Ti₅W₄ [No. 164] was studied in PET-OMat-S (machine-learned potential), where its B0 equals 158 GPa.